Simulation summary

Si$_{2}$H$_{6}$* + F* → SiH$_{3}$SiH$_{2}$* + HF* on Ru(0001) (11.8 F/nm² precoverage), surface cell area 1.02 nm² | r²SCAN+rVV10//rev-vdW-DF2 (remark: the same calculation in rev-vdW-DF2 missed its lab check on clean surfaces' barriers; an adsorbed state may be short-lived; only an estimate, as no saddle converged) | reverse activation barrier from the separately adsorbed products: 1.87 eV
elementary step SiHCl$_{3}$* → SiHCl$_{2}$* + Cl* on CoSi(100) (Co/Si termination) precovered with 1.9 ethylcyclopentadienyl (EtCp) per nm², surface cell area 1.56 nm² | RPBE//rev-vdW-DF2 (remark: DFT didn't follow the whole path) | reverse activation barrier from the separately adsorbed products: 1.45 eV